formula & symmetry & case & functional & G₀W₀/r²SCAN gap difference E$_{g}$(direct) − E$_{g}$(fundamental) [eV] \\
\hline
monoclinic CdGaLaO$_{6}$Ti & Pc & start: r²SCAN & G0W0 from r2SCAN & 0.06 \\